Computed values

We ran r2SCAN+rVV10 on one Kr atom in amorphous SiO2 (densified) (remark: not checked against measurements; the glass is a bond-switching model) and found that its 5-cell median of the bottleneck energy on the easiest permeation path through the glass, relative to the permeant in vacuum is 3.07 eV, its permeation barrier height ΔE‡ + ΔZPE (highest point of the easiest path through the glass minus the free gas, median of 5 cells) is 3.10 eV, its median E_a for diffusion (highest transition state on the easiest route through the glass vs. the most stable site, n = 5 cells) is 2.84 eV and its median ZPE-corrected diffusion barrier over 5 cells, from the most stable site to the highest point of the easiest path through the amorphous network is 2.85 eV.

When one Kr atom in Si32C16O48H32 supercell representing OSG (SiCOH) with one CH2 bridge per three oxygen bridges is calculated with rev-vdW-DF2 on r2SCAN+rVV10 geometries (remark: not checked against measurements; the glass is a bond-switching model), the 5-cell median of the bottleneck energy on the easiest permeation path through the glass, relative to the permeant in vacuum is 1.07 eV and the median E_a for diffusion (highest transition state on the easiest route through the glass vs. the most stable site, n = 5 cells) is 1.29 eV.

We ran r2SCAN on r2SCAN+rVV10 geometries on one CO molecule in porous organosilicate glass (SiCOH) with two methyl groups to three Si (modelled as Si27C18O45H54) (at one cell's bottleneck, centred 3.03 Å from the nearest atom of the undisturbed glass, closest contact O to H 2.97 Å) (remark: not checked against measurements; the glass is a bond-switching model; the gas only turns or shifts at the saddle; the top is approximate, as no saddle converged) and found that its energy barrier for permeation from the gas phase to the highest saddle point on the most favourable path through the glass is -0.03 eV and its migration barrier from the lowest-energy site to the highest saddle point on the most favorable path through the glass is 0.03 eV.

When one H2O molecule in borophosphosilicate glass with three B and two P to 14 Si (modelled as Si28B6P4O75) (at one cell's bottleneck, in a ring of 6 Si, 3 B, 1 P and 10 O atoms, centred 1.98 Å from the nearest atom of the undisturbed glass, closest contact H to O 1.77 Å) is calculated with rev-vdW-DF2 on r2SCAN+rVV10 geometries (remark: not checked against measurements; the glass is a bond-switching model), the energy barrier for permeation from the gas phase to the highest saddle point on the most favourable path through the glass is 0.15 eV and the migration barrier from the lowest-energy site to the highest saddle point on the most favorable path through the glass is 0.69 eV.